We ran r2SCAN on Ga₂Cd₃Si₂As₂P₂S₄ (space group Pc) and found that its volume is 23 Å³/atom.